HSE06+D3 predicts that YSeCl (Pmmn) has a density of 3.857 g cm⁻³, a mean nearest-neighbour distance of 2.711 Å, a cell parameter a of 4.044 Å, a b-axis lattice constant of 5.607 Å, a c of 7.722 Å and an avg. NN distance at the Y site (6 neighbors) of 2.780 Å.
vdW-DF predicts that YGaI2Cl2 (P-1) (-1% (001) biaxial strain) (remark: doubtful) has a CBM effective mass of 1.39 m0.
GGA-PBEsol predicts that infinite-layer SrCuO2 (P4/mmm) has a Debye temperature Θ_D from the average sound velocity of 487.1 K.
mBJ predicts that CaMgSn2O6 (Pmn21) (remark: doubtful) has a hole conductivity effective mass (directional harmonic mean) of 2.646 m0.
GGA-PBEsol gives Co6GaAl5 intermetallic (Cmmm) (+0.5% (001) biaxial strain) a calculated E_gap of 0.0 eV.
r²SCAN predicts that ordered In0.125Ga0.375Al0.5N (P3m1) (at a pressure of 3 GPa) has a volume of 11 A^3/atom.
PET-OMAD-S (machine-learned potential) gives the tin zinc sulfide Sn2Zn5S7 (R3m) a formation energy per atom of -0.6 eV atom⁻¹.
SevenNet-0 (machine-learned potential) gives LiBa4Nb3O12 (Im-3m) (remark: without LO-TO splitting) a highest optical phonon frequency at Γ of 736 cm⁻¹.
r²SCAN predicts that Hg5ZnS4TeSe (Pm) (on the lattice of Cd5ZnS4TeSe) has a mean nearest-neighbour distance of 2.519 Å and an avg. NN distance at the Hg site (4 neighbors) of 2.609 Å.
r²SCAN gives the strontium gallium sulfide Sr3Ga2S6 (I4/mmm) a formation energy per atom of -1.6 eV atom⁻¹.
HSE gives MoPt4S6Se4 (P3m1) (remark: doubtful: it includes the strain energy of another functional's geometry) a formation energy per atom of -0.4 eV atom⁻¹.
HISS gives Hf3VRh4 intermetallic (I4/mmm) a magnetization M of 0.4 Bohr magnetons per atom.